SnGeO2 (space group P4/nmm, No. 129), +4.5% biaxial strain in the (001) plane, other dimensions held by rev-vdW-DF2 (remark: without LO-TO splitting) → maximum zone-center phonon frequency (no LO-TO splitting) 478 cm⁻¹
B2 MgAg (space group Pm-3m, No. 221), +0.75% biaxial strain in the (111) plane by SevenNet-0 (machine-learned potential) (remark: without LO-TO splitting) → maximum zone-center phonon frequency (no LO-TO splitting) 177 cm⁻¹
NaZnAs (space group P4/nmm, No. 129), +0.75% biaxial strain in the (001) plane by DFT (r2SCAN) (remark: without LO-TO splitting) → maximum zone-center phonon frequency (no LO-TO splitting) 225 cm⁻¹
HfNbMo2 (space group P2/m) by PET-MAD-S 1.6 (machine-learned potential) (remark: without LO-TO splitting) → maximum zone-center phonon frequency (no LO-TO splitting) 217 cm⁻¹